| Crystal | Symmetry | System | Theory | Result | experimental value |
|---|---|---|---|---|---|
| rhodium sesquioxide | R-3c | - | PBE0 | enthalpy of formation -0.92 eV per atom | Rh2O3 (phase not stated): formation enthalpy -91.5 kcal/mol, or -0.794 eV/atom (298 K) |
| Na2Si2S5 | Cmcm | - | r2SCAN+rVV10 | net magnetization 0.00 Bohr magnetons per atom | - |
| inverse spinel FeGa2O4 | Imma | - | r2SCAN+U | phonon mean free path at 50% cumulative lattice thermal conductivity at 300 K (BTE, r2SCAN+U) 122.7 nm; Γ_4ph/Γ_total of heat-carrying phonons at 300 K (r2SCAN+U, BTE) 3.6 %; gain in phonon thermal conductivity at 300 K with a single isotope per element (r2SCAN with a Hubbard U) 0.78 % | - |
| germanium ditelluride | P-3m1 | - | r2SCAN+D4 | bulk modulus 58 GPa | - |
| Ga4TeSe3 | P63mc | - | TASK | calculated TASK band gap indirectness (E_dir − Eg) 0.00 eV | - |
| Hf2Pt | I4/mmm | - | r²SCAN | average volume per atom 19.2 Å³ per atom | - |
| copper zinc silicon sulfide | Pmn21 | - | HSE06 | calculated Eg 2.68 eV | band gap 3.25 eV (orthorhombic, wurtzite-derived) |
| TiWCu | P4/nmm | (110) face | r²SCAN | specific surface energy 2.47 J/m² | - |
| TlAgTe3 | C2/c | - | r²SCAN | net magnetization 0.00 Bohr magnetons per atom | - |
| PbLaO | P4/nmm | - | Eliashberg theory (on r2SCAN's linear response, with PBEsol's spin-orbit correction) | linear specific heat coefficient γel (r2SCAN, incl. any SOC correction) 2.53 mJ/(mol K²); anisotropic Eliashberg Tc (r2SCAN, with any spin-orbit correction) 1.6 K; total EPC strength 0.63; isotropic Migdal–Eliashberg critical temperature 1.0 K; clean-limit λL (r2SCAN, SOC-corrected where applicable) 62 nm; coherence length ξ of the defect-free superconductor from r2SCAN, with any correction for spin-orbit interaction 696 nm | - |
| PbGeS3 | P21/c | - | HSE06 | calculated Eg 2.70 eV | band gap 2.57 eV (monoclinic) |
| YCu2Sn2 | P4/nmm | - | time-dependent r2SCAN | energy of the dominant peak in the electron energy-loss spectrum from time-dependent DFT 14.5 eV | - |